Calculated properties

r²SCAN predicts that Sc2Pt2Bi [P4/mbm] has an electrons per atom (filled shells, Bi 6p) of 3.5 and a band centre from the Fermi level (filled shells, Bi 6p) of -3.57 eV.